Computed values

At the TASK level, N on O's site near the interface of amorphous Al2O3 on ZnO(11-20) (2.3 Å into the ZnO from interface 1) (remark: one site in one model; the same calculation in HSE06 missed its lab check) shows a transition level above valence band of ZnO (+2/0) of 0.29 eV and a transition level above valence band of ZnO (0/-1) of 0.84 eV.